- Ta on amorphous Al2O3: DFT (r2SCAN) (remark: a learned potential made the glass; this method failed a lab check: effective work function on HfO₂) effective work function 3.812 eV
- bilayer Nb3TeCl7: r²SCAN+rVV10 work of separation 0.231 J/m², shear stiffness 13.5 GPa/nm, gap between the layers' outermost nuclei 2.937 Å
- Cu3Au (111) deposited on ZrO2 (101) (tetragonal zirconia type): r²SCAN+rVV10 (remark: this method failed a lab check: a work of adhesion's change between two substrates) work of separation 0.83 J/m², work of adhesion (at most twice the metal's surface energy) 0.83 J/m², contact angle 119 degrees
- PtSTe on HfSeS: r²SCAN+rVV10 with HSE06 band edges (remark: this method failed a lab check: barrier for holes) hole barrier from the lower sheet into the upper -1.048 eV
- Fm-3m TiC (100) with a Fm-3m HfO2 (110) (distorted by relaxation) overlayer: r²SCAN+rVV10 (remark: this method missed its lab check) static permittivity of the film's bulk crystal along the normal 31.9, electronic permittivity of the film's bulk crystal along the normal 4.93
- C2/c SrSiO3 (11-1) on top of I4/mmm Ba4As2O (001): r²SCAN+rVV10 with HSE06 band edges valence offset (film less substrate) -4.74 eV, conduction offset (film less substrate) 0.59 eV
- SnSe2/WTe2 heterobilayer: HSE06 with r²SCAN's spin-orbit shift (remark: unreliable, as it has next to no gap) calculated lower sheet's gap 1.139 eV, calculated upper sheet's gap 1.452 eV
- crystalline NbZr/a-HfO2, with 2 interfacial O atoms per nm²: r²SCAN with HSE06 band edges (remark: a learned potential made the glass; doubtful) hole barrier 4.374 eV
- Pb (111) deposited on anti-rutile-type Ti2N (110): r²SCAN+rVV10 work of separation 2.28 J/m², work of adhesion (at most twice the metal's surface energy) 0.93 J/m², contact angle 0 degrees, spacing 1.84 Å
- PbSnO3/PbZrO3 on PbZrO3(001): a dielectric-dependent hybrid with spin–orbit coupling hole barrier from the first layer into the second -0.354 eV, calculated first layer's gap 2.981 eV, calculated second layer's gap 3.495 eV
- P63/mmc AuSn (10-11) with a P42/mnm IrO2 (110) overlayer: r²SCAN+rVV10 work of separation 2.24 J/m², shortest distance across 2.04 Å, contact potential 1.62 eV
- Imma BaPbO3 (001) on top of P-4m2 InGaAs2 (100) [zincblende (110)]: r²SCAN+rVV10 with HSE06 band edges valence offset (film less substrate) -1.34 eV, conduction offset (film less substrate) -1.38 eV
- I4/mmm In(110) on Pbcn AlTaO4(010): r²SCAN+rVV10 with HSE06 band edges (remark: this method failed a lab check: a barrier's change between two metals on one substrate) electron barrier 1.17 eV, hole barrier 3.81 eV
- monolayer WSSe (Se side down) on Au(111): r²SCAN+rVV10 with HSE06 band edges (remark: this method failed a lab check: a barrier's change between two contacts, against spectra) electron barrier 1.101 eV, hole barrier 0.829 eV
- largely disordered VY on amorphous Al2O3 with 4.5 O/nm² between them: r²SCAN with HSE06 band edges (remark: a learned potential made the glass; doubtful) hole barrier 5.224 eV
- P-1 Nb2Se9 (001) with a Fd-3m LaNi2 (100) overlayer: r²SCAN+rVV10 shortest distance across 2.29 Å, interface dipole -2.14 eV